Q: What does r²SCAN on HSE06 geometries give for zinc substituting for indium neighboring germanium substituting for indium in bixbyite indium sesquioxide (No. 206) (charge +1, spin 1/2, on the In site with 6 O at a mean 2.18 Å and the In site with 6 O at a mean 2.19 Å, about C1 symmetry, nucleus: In with 6 O at 2.11 to 2.27 Å, 2.27 Å from the atom with the most spin) (remark: a lower, rearranged state exists)?
A: The e²Qq/h of ¹¹⁵In is 151 MHz and the site spin magnetisation (Voronoi-cell integration) is -0.004 electrons.